Computed values

| crystal | system | functional | remark | result |
|---|---|---|---|---|
| gaseous TaI4 | name: tantalum tetraiodide | G0W0@ωB97X-D3(BJ)//ωB97X-D3(BJ) | not checked against measurements | ionization energy of occupied level 1, counted from the highest, degenerate levels grouped 6.8 eV; ionization energy of occupied level 2, counted from the highest, degenerate levels grouped 9.7 eV; ionization energy of occupied level 3, counted from the highest, degenerate levels grouped 10.7 eV; ionization energy of occupied level 4, counted from the highest, degenerate levels grouped 11.2 eV; ionization energy of occupied level 5, counted from the highest, degenerate levels grouped 11.3 eV; ionization energy of occupied level 6, counted from the highest, degenerate levels grouped 11.5 eV |
| gaseous LaCl | name: lanthanum monochloride | G0W0@ωB97X-D3(BJ)//ωB97X-D3(BJ) | not checked against measurements; a ground state's spin is unsure; spin-contaminated | ionization energy of occupied level 1, counted from the highest, degenerate levels grouped 5.8 eV; ionization energy of occupied level 2, counted from the highest, degenerate levels grouped 11.3 eV; ionization energy of occupied level 3, counted from the highest, degenerate levels grouped 11.6 eV; ionization energy of occupied level 4, counted from the highest, degenerate levels grouped 23.1 eV; ionization energy of occupied level 5, counted from the highest, degenerate levels grouped 26.5 eV; ionization energy of occupied level 6, counted from the highest, degenerate levels grouped 27.1 eV |
| gaseous TaHCl4 | name: tetrachlorohydridotantalum | G0W0@ωB97X-D3(BJ)//ωB97X-D3(BJ) | not checked against measurements | ionization energy of occupied level 1, counted from the highest, degenerate levels grouped 11.0 eV; ionization energy of occupied level 2, counted from the highest, degenerate levels grouped 11.8 eV; ionization energy of occupied level 3, counted from the highest, degenerate levels grouped 12.1 eV; ionization energy of occupied level 4, counted from the highest, degenerate levels grouped 13.0 eV; ionization energy of occupied level 5, counted from the highest, degenerate levels grouped 13.0 eV; ionization energy of occupied level 6, counted from the highest, degenerate levels grouped 13.6 eV |
| gaseous Si(O)Me | name: methyloxosilicon | G0W0@ωB97X-D3(BJ)//ωB97X-D3(BJ) | not checked against measurements | ionization energy of occupied level 1, counted from the highest, degenerate levels grouped 9.2 eV; ionization energy of occupied level 2, counted from the highest, degenerate levels grouped 11.0 eV; ionization energy of occupied level 3, counted from the highest, degenerate levels grouped 11.5 eV; ionization energy of occupied level 4, counted from the highest, degenerate levels grouped 11.7 eV; ionization energy of occupied level 5, counted from the highest, degenerate levels grouped 12.1 eV; ionization energy of occupied level 6, counted from the highest, degenerate levels grouped 12.9 eV |
| gaseous SnH3(SiH3) | name: trihydrido(silyl)tin | G0W0@ωB97X-D3(BJ)//ωB97X-D3(BJ) | - | ionization energy of occupied level 1, counted from the highest, degenerate levels grouped 10.3 eV |
| gaseous Ag(dmae) | name: (2-dimethylaminoethoxo)silver | G0W0@ωB97X-D3(BJ)//ωB97X-D3(BJ) | not checked against measurements | ionization energy of occupied level 1, counted from the highest, degenerate levels grouped 7.7 eV; ionization energy of occupied level 2, counted from the highest, degenerate levels grouped 9.3 eV; ionization energy of occupied level 3, counted from the highest, degenerate levels grouped 11.1 eV; ionization energy of occupied level 4, counted from the highest, degenerate levels grouped 11.7 eV; ionization energy of occupied level 5, counted from the highest, degenerate levels grouped 12.0 eV; ionization energy of occupied level 6, counted from the highest, degenerate levels grouped 12.3 eV |
| gaseous InMeI2 | name: diiodo(methyl)indium | G0W0@ωB97X-D3(BJ)//ωB97X-D3(BJ) | - | ionization energy of occupied level 1, counted from the highest, degenerate levels grouped 9.5 eV |
| gaseous TaCl4(NC4H8) | name: tetrachloro(pyrrolidino)tantalum | G0W0@ωB97X-D3(BJ)//ωB97X-D3(BJ) | not checked against measurements | ionization energy of occupied level 1, counted from the highest, degenerate levels grouped 9.8 eV; ionization energy of occupied level 2, counted from the highest, degenerate levels grouped 10.6 eV; ionization energy of occupied level 3, counted from the highest, degenerate levels grouped 11.2 eV; ionization energy of occupied level 4, counted from the highest, degenerate levels grouped 11.8 eV; ionization energy of occupied level 5, counted from the highest, degenerate levels grouped 12.1 eV; ionization energy of occupied level 6, counted from the highest, degenerate levels grouped 12.1 eV |
| gaseous SbCl3(NHMe2) | name: trichloro(dimethylamine)antimony | G0W0@ωB97X-D3(BJ)//ωB97X-D3(BJ) | - | ionization energy of occupied level 1, counted from the highest, degenerate levels grouped 9.5 eV |
| gaseous MoCl4(OiPr) | name: tetrachloro(isopropoxo)molybdenum | G0W0@ωB97X-D3(BJ)//ωB97X-D3(BJ) | not checked against measurements | ionization energy of occupied level 1, counted from the highest, degenerate levels grouped 9.1 eV; ionization energy of occupied level 2, counted from the highest, degenerate levels grouped 10.4 eV; ionization energy of occupied level 3, counted from the highest, degenerate levels grouped 10.7 eV; ionization energy of occupied level 4, counted from the highest, degenerate levels grouped 11.0 eV; ionization energy of occupied level 5, counted from the highest, degenerate levels grouped 11.2 eV; ionization energy of occupied level 6, counted from the highest, degenerate levels grouped 11.3 eV |
| gaseous HfBr(NMe2)2 | name: bromobis(dimethylamido)hafnium | G0W0@ωB97X-D3(BJ)//ωB97X-D3(BJ) | not checked against measurements | ionization energy of occupied level 1, counted from the highest, degenerate levels grouped 6.2 eV; ionization energy of occupied level 2, counted from the highest, degenerate levels grouped 8.7 eV; ionization energy of occupied level 3, counted from the highest, degenerate levels grouped 8.9 eV; ionization energy of occupied level 4, counted from the highest, degenerate levels grouped 10.2 eV; ionization energy of occupied level 5, counted from the highest, degenerate levels grouped 10.4 eV; ionization energy of occupied level 6, counted from the highest, degenerate levels grouped 11.1 eV |
| gaseous GaEt3 | name: triethylgallium (TEGa) | G0W0@ωB97X-D3(BJ)//ωB97X-D3(BJ) | - | ionization energy of occupied level 1, counted from the highest, degenerate levels grouped 9.1 eV |